| Crystal | Space group | System | Functional | Remark | Highest Γ-point phonon frequency [cm^-1] |
|---|---|---|---|---|---|
| Nb$_{2}$RuNi | P4/mmm | same cell size and shape as W$_{2}$RuNi | r2SCAN meta-GGA | without LO-TO splitting | 303 |